With HSE06, we obtain for an N atom (bonded to 1 H at 1.03 Å, 2 Si at 1.84 to 2.10 Å and 1 Ga at 2.03 Å; 3.4 Å from the defect's centre; 1.3 Å into the amorphous Si3N4 from the interface at the metal face (0001) of Al0.25Ga0.75N) at a Ga dangling bond (backed by three N) (charge -1; 0.5 Å into the Al0.25Ga0.75N from the interface at the metal face (0001) of Al0.25Ga0.75N) in a stack of Si3N4 on the polar planes of Al0.25Ga0.75N (remark: one small model of the interface; the defect has rebonded away from its first site) an intrinsic-atomic-orbital (IAO) charge of N (ground state) of -0.86 e. Calculations on an added N atom (bonded to 2 O at 1.31 to 1.48 Å with an angle of 108°; 0.4 Å into the amorphous Al2O3 from the interface) at an O vacancy with added N (charge +4; spin moment 1 μB; 0.4 Å into the amorphous Al2O3 from the interface) in a stack of amorphous InGaZnO4 with an amorphous Al2O3 overlayer with HSE06 (remark: one small model of the interface; includes a wider rearrangement of the stack; an unsure alignment; atoms move off their sites; the passivant doesn't stay bonded at the defect) yield an intrinsic-atomic-orbital (IAO) charge of N (ground state) of 0.14 e. Calculations on an N atom (bonded to 1 N at 1.51 Å and 2 Si at 1.72 to 1.82 Å; 2.6 Å from the defect's centre; 3.5 Å into the amorphous Si3N4 from the interface) at interstitial O (charge 0; 2.4 Å into the amorphous Si3N4 from the interface) in a stack of SiO2/Si3N4 with HSE06 (remark: one small model of the interface; atoms move off their sites) yield an intrinsic-atomic-orbital (IAO) charge of N (ground state) of -0.73 e.